DFT results

At the HSE level, chalcopyrite BeGeAs₂(110) surface (3.8 Å film) shows a nearest-neighbor distance averaged over all atoms of 2.246 Å, a slab thickness d between the centres of the outermost atoms of 2.377 Å and a minimum atomic pair distance r_min of 2.188 Å. At the r²SCAN level, neutral V_{Mn} in Ga₃Ir₄Mn (I4/mmm) (32-atom cell) shows a density of electronic states g(E) within roughly 0.4 eV on either side of the Fermi level of 0.290 states/eV per atom, a degree of spin polarisation around EF of 38.86 %, a total magnetic moment per cell of 12.74 μ_B and a maximum local spin moment of 3.927 μ_B. According to r²SCAN, the (100) surface of Pt2ZnGa2 (P4/mbm) (10.4 Å film) has a γ_surf of 1.5 J/m². At the BEEF-vdW level, Ga₂Zn₆Mg (Immm) (remark: doubtful: it includes the strain energy of another functional's geometry) shows a ΔHf of 0.0 eV/atom. According to MACE-MPA-0 (machine-learned potential), FeZr₃(100) surface (Cmcm) (8.1 Å film) has a γ_surf of 1.8 J/m². At the r²SCAN0 level, MnCoCa₃O₆ (R3̄c) shows a maximum local spin moment of 2.953 μ_B. According to GGA-PBEsol, In₃Mg₂Ca₃(100) surface (Immm) (11.7 Å film) has a workfunction of 3.5 eV. At the GGA-PBEsol level, Sn_{In} (7-fold site) in In₃Au₅ (Cmcm) (1 in 12) shows a ΔE_sub of 0.1 eV. According to HSE, a slab cut parallel to the (110) plane of Ru₂MoHf₃ (about 11 Å thick) has a density of electronic states g(E) within roughly 0.2 eV on either side of the Fermi level of 0.651 states/eV per atom. At the r²SCAN level, Ag₂MgTeSe₄ (Imma) (remark: doubtful: it includes the strain energy of another functional's geometry) shows a ΔHf of -0.4 eV/atom. According to HSE06+D3(BJ), W₃TaS₂Se₆ (P6̄m2) has a K0 of 71 GPa. According to MACE-MPA-0 (machine-learned potential), V6Pd3NiAg2 (C2/m) has a K0 of 169 GPa. According to optB86b-vdW, neutral V_{Ru} in Rh₂Ru (I4/mmm) (27-atom cell, Ru-rich) (remark: doubtful: it includes the strain energy of another functional's geometry) has an E_f of 2.4 eV. According to mTASK, the (10-10) surface of MgCd2S3 (P-3m1) (13.1 Å film) has an electron affinity χ of 4.3 eV. At the r²SCAN level, AgClBr₂ (C2/m) shows a mean atomic volume of 28 Å^3/atom. At the vdW-DF3-opt2 level, AgPdSrSi₂(100) surface (I4̄m2) (8.7 Å film) shows a workfunction of 4.0 eV. According to r²SCAN, the (101) surface of Mg5PdAg4 (P4/mmm) (12.7 Å film) has a nearest-neighbor distance averaged over all atoms of 2.775 Å, a slab thickness d between the centres of the outermost atoms of 11.94 Å and a minimum atomic pair distance r_min of 2.621 Å. According to HSE, Ga₃B₂P₃Sb₂(112̄0) surface (R3m) (3.8 Å film) has an ionisation energy of 5.6 eV. At the BEEF-vdW level, Pt₂MnTa(100) surface (I4/mmm) (5.8 Å film) (remark: doubtful: it includes the strain energy of another functional's geometry) shows a γ_surf of 2.2 J/m². At the GGA-PBEsol level, ZnAuLa₂Si₂(112̄0) surface (P6̄m2) (6.4 Å film) shows a γ_surf of 1.3 J/m². At the HSEsol level, In₃Ti₄Hf₂(100) surface (C2/m) (6.9 Å film) shows a computed bandgap energy of 0.0 eV. At the AM05 level, a neutral Co-on-Sc antisite in ScCoCuSn (F-43m) (32-atom cell) shows a density of electronic states g(E) within roughly 0.4 eV on either side of the Fermi level of 0.720 states/eV per atom, a degree of spin polarisation around EF of -6.28 %, a total magnetic moment per cell of 1.547 μ_B and a maximum local spin moment of 1.137 μ_B. According to HSE12s, Sc_{Fe} in L12 Pd₃Fe (1 in 8) has a density of electronic states g(E) within roughly 0.4 eV on either side of the Fermi level of 0.382 states/eV per atom, a degree of spin polarisation around EF of -34.12 %, a total magnetic moment per cell of 32.75 μ_B and a maximum local spin moment of 4.028 μ_B. According to PBEsol+D3(BJ), Ba₃As₂S₈ (P3̄m1) has a ΔHf of -1.3 eV/atom. At the rev-vdW-DF2 level, Zn₅Pd₆Hf (Cmmm) (remark: doubtful: it includes the strain energy of another functional's geometry) shows a ΔHf of -0.6 eV/atom. At the MACE-MPA-0+D3(BJ) (machine-learned potential) level, Cd₃MgTe₃Se (R3m) shows a mean atomic volume of 33 Å^3/atom. At the optB88-vdW level, W₉Nb₃S₁₆Cl₂Te₆ (Cm) (far pair) shows a density of electronic states g(E) within roughly 0.4 eV on either side of the Fermi level of 0.236 states/eV per atom. According to r²SCAN+D3(BJ), indium bismuthide(100) surface (P4/nmm) (9.8 Å film) (remark: doubtful: it includes the strain energy of another functional's geometry) has a γ_surf of 0.6 J/m². According to r²SCAN+D3(BJ), Mo₂TiZr₃N₆(100) surface (C2/m) (15.5 Å film) has a workfunction of 4.0 eV. At the WC level, a neutral Lu vacancy in Sr2LuNbO6 (P21/c) (40-atom cell) shows a total magnetic moment per cell of 3 μ_B and a maximum local spin moment of 0.465 μ_B. At the HSE level, HgCdSSe(112̄0) surface (P3m1) (8.5 Å film) shows a computed bandgap energy of 2.1 eV. According to HSE, CaRb₂Cl₂I₂(100) surface (I4/mmm) (13.3 Å film) has an ionisation energy of 6.1 eV.